First-principles data

crystal; symmetry; case; functional; remark; result
GeSi3O8; P3221; O vacancy, site 6c at 0.21 0.64 0.8; r²SCAN with HSE06 band edges; further charges may be stable; "(0/2+) thermodynamic transition level above the valence band edge 2.88 eV; (0/2+) thermodynamic transition level below the conduction band edge 4.09 eV"
AgK2SbS4; Pnn2, orthorhombic; F_{S} center, 4c site (0.04, 0.8, 0.32), most favorable growth conditions for this defect; r²SCAN+rVV10 with HSE06 band edges; -; "ΔEf(q = +1) with the Fermi energy at the VBM 0.50 eV; ΔEf(q = 0) with the Fermi energy at the VBM 1.39 eV; ΔEf(q = -1) with the Fermi energy at the VBM 2.01 eV"